Calculated properties

We ran PBE on tetragonal Mo5Si3 (I4/mcm) and found that its density of states N(E) averaged over approximately E$_F$ ± 0.4 eV is 0.626 states/eV per atom.
We ran rSCAN on Cu (Fm-3m) and found that its density of states N(E) averaged over approximately E$_F$ ± 0.2 eV is 0.281 states/eV per atom and its mean Fermi velocity ⟨v$_F$⟩ is 11.59 10⁵ m/s.